Computed values

| Crystal | Case | Functional | Remark | Result |
|---|---|---|---|---|
| hydrogen interstitial (H_i) in a-In-Ga-Zn-O with In:Ga:Zn = 1:2:1 | averaged over samples | HSE06 + transition-state theory with r²SCAN prefactors | a learned potential made the glass; the activation energy is too high, to judge by measurements | Ea from an Arrhenius fit of the defect diffusivity over 100–400 °C, charge state +1 1.31 eV |
| methylated amorphous SiO₂ with 2.8 Si-CH₃/nm² and 1.4 OH/nm² (model of SiOCH) | reaction OH* + Si(OH)(OtBu)3 → C12H27O4Si* + H2O (Si(OH)(OtBu)3 = tris(tert-butoxy)(hydroxy)silane), cell footprint 1.45 nm² | r²SCAN+rVV10 | one patch of a glass that a learned potential made; the slab may have a lower form | atoms-in-molecules (AIM) charge of the reacting Si atom at the transition state 3.36 e; atoms-in-molecules (AIM) charge of the reacting H atom at the transition state 0.64 e |
| gas-phase addition of SiH₂Cl₂ to MoO₂Cl₂ to form MoO(SiH₂ClO)Cl₃ | - | ωB97X-D3(BJ) | - | Hirshfeld charge at the Mo center of the product 0.86 e; Hirshfeld charge at the Si center of the product 0.42 e |
| wurtzite AlN with Be on 25% of the cation sites and Sn on 25% of the cation sites | stress-free, one quasi-random Al24Be12Sn12N48 cell, single domain | HSE | the same calculation in r2SCAN+rVV10 missed its lab check | piezoelectric coefficient d33 6.9 pm/V; piezoelectric coefficient d31 -2.9 pm/V; piezoelectric coefficient d15 -2.1 pm/V; thin-film piezoelectric coefficient d33,f along c, substrate-clamped 4.99 pm/V |
| amorphous Al₂O₃ with 7.2×10¹⁴ OH/cm² | reaction [C6H6N]* + MoOF4 → F* + [C6H6N]MoOF3 at a full inhibitor layer of aniline (bound by aniline + OH* → C6H6N* + H2O; 4.5 per nm²), cell footprint 1.11 nm² | optB88-vdW//r²SCAN+rVV10 | not checked against measurements; one patch of a glass that a learned potential made; the slab has a lower form | net reaction energy with reactants and products at infinite separation -0.02 eV |
| step Zn(acac)_ad → Zn_ad + acac_ad on the Ru(0001) slab | acac: acetylacetonate | rev-vdW-DF2 | this method puts whole depositions too far uphill | reaction energy with each species adsorbed separately -0.33 eV |
| Au(111) (clean surface) | ordered monolayer of the carboxylic acid C13H26O2 (R-COOH → RCOO* + ½ H2, R = dodecyl), areal density 4.58 nm⁻², 1-molecule supercell | rev-vdW-DF2 | not checked against measurements; without the herringbone reconstruction | average reaction energy per adsorbate (uncoated surface and gas as reference, negative = favourable) -0.68 eV; ΔE_rxn per unit area (vs uncoated surface + gas, negative if exothermic) -3.1 eV/nm²; work function of the bare surface 5.44 eV |
| gaseous Ru(OMe)2 | name: dimethoxoruthenium | r²SCAN-D4//ωB97X-D3(BJ) | the singlet is spin-contaminated, so the true gap may differ much | spin-splitting energy E_singlet − E_quintet (no ZPE) 0.40 eV |
| gaseous CuCl(N2) | name: chloro(dinitrogen)copper | B2GP-PLYP-D3(BJ)//ωB97X-D3(BJ) | not checked against measurements | IP_vert 9.98 eV; adiabatic ionisation energy 9.96 eV; vertical electron affinity (VEA) -0.05 eV; EA (adiabatic) 0.39 eV; anion vertical electron detachment energy (VEDE) 0.97 eV |
| low-density amorphous structure of InGaZnO₄ at 4.75 grams per cubic centimetre | O atom (of a hydroxyl; neighbours Ga at 1.85 Å (which has 4 O), In at 2.22 Å (5 O); H at 0.983 Å; 0.98 Å from the defect) at interstitial H (charge -1; as a hydroxyl; nearest metals Ga at 2.3 Å, In at 2.6 Å, Zn at 3.0 Å, Ga at 3.1 Å and In at 3.1 Å) | LAK ΔSCF on r²SCAN geometries | a learned potential made the glass; metals trap two of the electrons, and in HSE06 such forms are almost never as stable as charge +1; without the cell's charged background, about 0.2 eV higher per unit of positive charge | XPS chemical shift ΔEb of the O 1s level relative to its mean in the defect-free film 1.11 eV |
| W-O bond breaking by acid hydrolysis (H₃O⁺, aqueous) in the WO₂(OH)-OWO₂OH cluster model of WO₃ | microsolvated by 3 additional H2O, c(etchant) = 1 mol/L, bond hydrolysis | r²SCAN-D4/SMD//B3LYP-D4 | this method missed its lab check; probably too high, as the hydronium must stay beside the bond; includes the metal's uptake of water; the metal may hold too few waters; forms with a further bridge, which can be much lower, were left out | ΔG(separated reactants → reactant complex) at 25 °C -6.1 kJ mol⁻¹; activation free energy ΔG‡ for breaking the W-O bond at 25 °C (referenced to infinitely separated reactants) 44.9 kJ mol⁻¹; Gibbs energy ΔG of the post-reactive complex relative to the reactants at infinite separation (25 °C) 27.9 kJ mol⁻¹ |
| Pca2_1 HfO₂ (010) slab in vacuum (6 cation layers) | polar c axis, coverage of 4 H₂O per 26 Å² on each face | one-shot HSE06 on r²SCAN+rVV10 orbitals and geometries | this method missed its lab check; some molecules are loosely bound and turn easily; sensitive to the arrangement of H; the k-mesh can miss a band edge | ionisation energy I from bulk Ev (mean of top and bottom faces) 8.60 eV |
| gas-phase oxidative addition CoCp(CO) + HI → CoHCpI(CO) | - | PBE0-D3(BJ)//ωB97X-D3(BJ) | the same calculation in ωB97M-V missed its lab check on activation energies | enthalpy of activation at 298 K (triplet pathway, from separated reactants) -15.9 kJ mol⁻¹ |
| MoO2(acac)2 adsorbed on Mo(321) | acac: acetylacetonate | r²SCAN+rVV10//rev-vdW-DF2 | the same calculation in rev-vdW-DF2 missed its lab check on binding energies; some starts fell apart, so it may be short-lived | adsorption Gibbs free energy ΔG_ads(T, p) at T = 200 °C and p = 10 Pa, harmonic approximation -6.03 eV; adsorption Gibbs free energy ΔG_ads(T, p) at T = 300 °C and p = 10 Pa, harmonic approximation -5.67 eV; adsorption Gibbs free energy ΔG_ads(T, p) at T = 400 °C and p = 10 Pa, harmonic approximation -5.32 eV |
| short-circuited Ir(111)/wurtzite AlN(0001)/Ir(111) capacitor | idealized single-domain stack with sharp interfaces, film of 8 cation planes, its in-plane lattice imposed on cubic close-packed Ir | r²SCAN+rVV10 | not checked against measurements | internal electric field along the film normal (positive along the polarization) 1.1 MV/cm |
| Si(001)-(2×1)-H surface | reaction GeCl4(g) + H* → GeCl3* + HCl(g) (exchange with a surface group; the two bonds swap partners) at a surface Si atom, cell cross-section 2.36 nm² parallel to the surface | ωB97M-V//r²SCAN+rVV10 | not checked against measurements | transition-state energy relative to the adsorbed state 1.84 eV; transition-state energy relative to the separated reactants 1.42 eV; reverse barrier from the adsorbed products 1.90 eV; overall reaction barrier, maximum energy rise from any state to a subsequent state, including product desorption 1.84 eV |
| elementary step NH₃* + I* → NH₂* + HI* on Ni(111) | - | r²SCAN+rVV10//rev-vdW-DF2 | not checked against measurements | reaction energy with each species adsorbed separately 2.20 eV |
| MFM capacitor at V = 0 (film: Pca21 HfO₂ (001), both electrodes: TaN (111) with N termination) | 8 cation planes thick, rock-salt TaN strained to fit the film, abrupt single-domain model, polarization counted from cubic fluorite, at the interface that the polarization points toward | r²SCAN+rVV10 | not checked against measurements; an electrode reconstructed; the film reconstructed here | areal density of O(film)–Ta(electrode) contacts 3.8 per nm²; minimum O(film)–Ta(electrode) interatomic distance d_min 2.00 angstrom; interatomic distance averaged over O(film)···Ta(electrode) contacts 2.10 angstrom; areal density of Hf(film)–N(electrode) contacts 14.0 per nm²; minimum Hf(film)–N(electrode) interatomic distance d_min 2.19 angstrom; interatomic distance averaged over Hf(film)···N(electrode) contacts 2.40 angstrom |
| perovskite BaSnO3 | (110) film at 0% biaxial strain, space group C2/m, pseudocubic axes a ≤ b, single domain at 0 K and fixed strain | GGA-PBEsol | not checked against measurements; its symmetry isn't settled; the gap is narrow, which makes responses unsure | ⟨εs⟩ 21.5; zero-frequency dielectric constant for E ⊥ film plane 21.8; a-axis static dielectric constant 21.4; b-axis static dielectric constant 21.3; εc(0) 21.6 |
| the reaction SiH2I2* → SiHI2* + H* on Co/Si-terminated CoSi2(110) | - | harmonic transition-state theory on r²SCAN+rVV10//rev-vdW-DF2 | the same calculation in rev-vdW-DF2 missed its lab check on barriers; it probably has a faster way to split; no saddle was found on the path | log10 k_fwd (s⁻¹) at 200 °C 10.3; log10 k_fwd (s⁻¹) at 300 °C 10.9; log10 k_fwd (s⁻¹) at 400 °C 11.3; log10 kb (s⁻¹ per site, unit coverages) at 300 °C 1.0; log10 of the reactive uptake coefficient per gas-surface collision at T = 300 °C 0.0 |
| amorphous TiO2 with 4.1 OH per nm² | MoCl5 adsorbed on a full inhibitor layer of butanethiol (bound by BuSH + OH* → C4H9S* + H2O; 2.7 per nm²), 1.46 nm² cell, gas at 10 Pa | transition-state theory on optB88-vdW//r²SCAN+rVV10 | not checked against measurements; one patch of a glass that a learned potential made; with estimated vibrations | log10(equilibrium coverage) of the molecularly adsorbed species at 400 °C, as a fraction of sites and with reactions neglected -2.6 |
| the reaction cyclo[C(CH2CH3)CH2CH2CH2CH]* → cyclo[C(CH2CH3)CH2CH2CHCH]* + H* on Ru/Si-terminated CsCl-type RuSi(110) | - | rev-vdW-DF2 | this method missed its lab check | activation barrier relative to the adsorbed reactant 0.86 eV; ETS − E(gas-phase reactant) -0.07 eV |
| (101̄4) surface of NiCl₂ | reaction Ni* + Cl* + Htfac(g) → Ni(tfac)* + HCl(g) (tfac = trifluoroacetylacetonate) at a top Ni atom (originally bonded to 5 Cl), simulation cell with a 1.44 nm² cross-section parallel to the surface | ωB97M-V//r²SCAN+rVV10 | not checked against measurements | reaction energy of the ligand's uptake 0.10 eV |
| dissociation of adsorbed SiIN(C(CH₃)(NCH(CH₃)₂))(CH(CH₃)₂) into adsorbed iPr-amd and adsorbed SiI on Ni/Si-terminated NiSi(111) | iPr-amd: N,N'-diisopropylacetamidinate | RPBE//rev-vdW-DF2 | not checked against measurements; the surface itself rearranges | reaction energy with each species adsorbed separately -1.21 eV |
| β-Si3N4(0001) with 6.0 OH and 6.0 NH per nm² | reaction N-H* + Ru(dmpd)2 → N-Ru(dmpd)* + Hdmpd (Ru(dmpd)2 = bis(2,4-dimethylpentadienyl)ruthenium), 1.50 nm² cell | r²SCAN+rVV10 | not checked against measurements; the slab has a lower form | reaction energy from the separated reactants to the adsorbed products 0.31 eV; net reaction energy with reactants and products at infinite separation 0.92 eV; desorption energy E_des of the gas-phase product 0.61 eV |
| reaction Mo((CH3)3CN)2* → Mo((CH3)3CN)* + (CH3)3CN* on Si-terminated Mo3Si(110) | - | optB88-vdW//rev-vdW-DF2 | this method puts whole depositions too far uphill | reaction energy with each species adsorbed separately 0.34 eV |
| H adatom on Al/Sc-terminated Al₃Sc(111) at an initial N coverage of 14.6 nm⁻² | 1.16 nm² of surface per periodic cell | RPBE//rev-vdW-DF2 | the same calculation in rev-vdW-DF2 missed its lab check on clean surfaces; the surface itself rearranges; the layer rearranges into a lower form than its reference; may include a further rebuilding of the surface | formation energy relative to H₂(g) -0.76 eV; change in E_ads with respect to the pristine surface (positive = less strongly bound) -0.46 eV |
| Ge(110) covered with hydrogen except at the reacting site | band of the scissor of SiH2 bonded to C and Ge (one mode per cell) at the reacting site after the step SiH3CH3(g) → SiH2CH3* + H* (at two bonded surface atoms (bare Ge and bare Ge)), cell covering 1.4 square nanometres | rev-vdW-DF2 | not checked against measurements; the product may have lower forms | infrared intensity per cell for polarization perpendicular to the surface 1.0 km/mol |
| H at an interstitial site in amorphous In-Zn oxide (In:Zn = 1:2 at. ratio) | averaged over samples | r²SCAN + transition-state theory | a learned potential made the glass; the activation energy is too high, to judge by measurements | trap-limited defect diffusivity at 100 °C as log10(D in cm²/s), EF at the CBM, trapping in charge state -1 -17.8; trap-limited defect diffusivity at 200 °C as log10(D in cm²/s), EF at the CBM, trapping in charge state -1 -14.3; trap-limited defect diffusivity at 300 °C as log10(D in cm²/s), EF at the CBM, trapping in charge state -1 -11.9; trap-limited defect diffusivity at 400 °C as log10(D in cm²/s), EF at the CBM, trapping in charge state -1 -10.3 |
| H transfer to the surface, SiH₃OC(CH₃)(CHC(CH₃)(O))* → SiH₂OC(CH₃)(CHC(CH₃)(O))* + H*, on Rh(211) | - | harmonic transition-state theory on rev-vdW-DF2 | this method missed its lab check on barriers; it probably has a faster way to split; the saddle is mainly another motion than the bond's breaking | log10 kb (s⁻¹ per site, unit coverages) at 300 °C -5.6; log10 of the reactive uptake coefficient per gas-surface collision at T = 300 °C 0.0 |
| freestanding Hf₀.₅Zr₀.₅O₂ membrane with (211) faces and 2 cation layers, derived from the antipolar orthorhombic Pbca polymorph | indices based on a 10.0 × 5.2 × 5.1 Å unit cell, layered Hf/Zr ordering, bare surfaces | r²SCAN+rVV10 | not checked against measurements; it may have no barrier to the lower form; only metastable | mean bond length of oxygen with 2 cation neighbours on the face of higher vacuum level E_vac 2.00 angstrom; average Bader charge of O bonded to 2 cations at the surface with the higher vacuum level -1.27 e; mean bond length of oxygen with 3 cation neighbours on the face of higher vacuum level E_vac 2.16 angstrom; average Bader charge of O bonded to 3 cations at the surface with the higher vacuum level -1.33 e; mean bond length of oxygen with 4 cation neighbours on the face of higher vacuum level E_vac 2.19 angstrom; average Bader charge of O bonded to 4 cations at the surface with the higher vacuum level -1.34 e |
| the gas-phase dissociative ionization e⁻ + BH2(OtBu) → BH(OtBu) + H⁺ + 2 e⁻ | - | r²SCAN-D4//ωB97X-D3(BJ) | not checked against measurements | Eth (thermochemical, 0 K) 17.76 eV |